Calculated properties

| Crystal | System | Functional | Remark | Result |
|---|---|---|---|---|
| amorphous InGaZnO4 (cooled at 3 K/ps) | O atom (bonded to 1 In and 2 Zn; 2.58 Å from the defect) at interstitial H (charge -1; as H on metal; nearest metals Ga at 1.6 Å, Zn at 2.0 Å, Zn at 2.4 Å, Ga at 3.1 Å and Zn at 3.1 Å) | HSE06 on r2SCAN geometries | such values missed their lab check; a learned potential made the glass; usually not the lowest form at this charge | ¹⁷O quadrupolar coupling constant C_Q 3.03 MHz |
| amorphous In-Ga-Zn oxide (In:Ga:Zn = 3:1:1) | O atom (bonded to 2 In and 1 Ga; 2.37 Å from the defect) at interstitial H (charge -1; as H on metal; nearest metals In at 1.8 Å, Ga at 1.8 Å, In at 3.1 Å, Ga at 3.1 Å and In at 3.4 Å) | DFT-r2SCAN | such values missed their lab check; a learned potential made the glass; usually not the lowest form at this charge | ¹⁷O quadrupolar coupling constant C_Q 5.59 MHz; asymmetry parameter of the nuclear quadrupole interaction 0.56 |